Simulation summary

Calculations on the (0001) surface plane of 4H-Ge (slab thickness 19.7 Å, H-passivated) with DFT (PBE) yield an ionization potential (IP) of 4.27 eV.

With hybrid DFT (HSE06), we obtain for a neutral Sn vacancy (next to 2 S and 4 Se) in a sheet of SnSSe (27-atom cell) (remark: doubtful) an ionization potential (IP) of 6.41 eV.

With WC, we obtain for a 2D slab of BN an ionization potential (IP) of 5.87 eV.

Calculations on a 2D slab of Sb2Se2Te [R3m] (2 ML) with DFT-LDA (remark: doubtful) yield an ionization potential (IP) of 5.46 eV.

Calculations on the (110) surface plane of AlAs (12.2-Å-thick slab) with HSE06+D3(BJ) yield an ionization potential (IP) of 5.81 eV. Experiment gives AlAs (F-43m) an ionisation energy of 6 eV.

With DFT (r2SCAN), we obtain for the (111) surface of diamond cubic Si [Fd-3m] (12.6 Å film, hydrogen-capped) an ionization potential (IP) of 4.93 eV.

Calculations on the (100) surface plane of monoclinic Ga2O3 (12.1-Å-thick slab) with HSE06@PBE yield an ionization potential (IP) of 8.40 eV.

With r2SCAN+rVV10, we obtain for a 2D slab of BiAs2Sb3Se4Te5 (remark: doubtful) an ionization potential (IP) of 4.86 eV.

With DFT (PBEsol), we obtain for the (11-20) surface plane of RbGdSe2 [R-3m] (4.2-Å-thick slab) an ionization potential (IP) of 5.02 eV.

Calculations on the (010) surface plane of YScInN3 [Imm2] (4.7-Å-thick slab) with PW91 yield an ionization potential (IP) of 3.70 eV.

Calculations on the (100) surface of Mg2CdO3 [C2/m] (19.8 Å film) with DFT (r2SCAN) yield an ionization potential (IP) of 4.82 eV.

Calculations on the (100) surface plane of SrCaTi2O6 [I-42m] (10.9-Å-thick slab) with hybrid DFT (HSE06) yield an ionization potential (IP) of 7.20 eV.